Calculated properties

1. sapphire (alumina), magnesium–germanium defect pair (Mg_Al–Ge_Al), ground-state configuration in each charge state: HSE06 (remark: the supercell may bias an open shell's anisotropy; not checked against measurements) linear strain dependence of the formation energy under in-plane biaxial tension on (001), defect charge +1, Fermi level pinned at the valence band edge -88 meV/%, lowest slope of formation energy vs. tensile strain among defect orientations, uniaxial stress along [100], charge +1, Fermi level at the valence band maximum -46 meV/%, strain coefficient of the formation energy (tension positive) for uniaxial loading along [100] with free lateral relaxation, most positive over orientations, charge +1, Fermi level at E_V -3 meV/%
2. α-quartz silica, vacancy–germanium defect pair (V_Si–Ge_Si), ground-state configuration in each charge state: HSE06 (remark: depends on the cell's size; the supercell may bias an open shell's anisotropy; not checked against measurements) linear strain dependence of the formation energy under in-plane biaxial tension on (001), defect charge -1, Fermi level pinned at the valence band edge 240 meV/%, lowest slope of formation energy vs. tensile strain among defect orientations, uniaxial stress along [100], charge -1, Fermi level at the valence band maximum -33 meV/%, strain coefficient of the formation energy (tension positive) for uniaxial loading along [100] with free lateral relaxation, most positive over orientations, charge -1, Fermi level at E_V 322 meV/%
3. monoclinic hafnium oxide, tantalum–calcium defect pair (Ta_Hf–Ca_Hf), ground-state configuration in each charge state: HSE06 (remark: the supercell may bias an open shell's anisotropy; not checked against measurements) linear strain dependence of the formation energy under in-plane biaxial tension on (001), defect charge -2, Fermi level pinned at the valence band edge -184 meV/%, dE^f/dε under [100] uniaxial tension, charge state -2, E_F = E_V -120 meV/%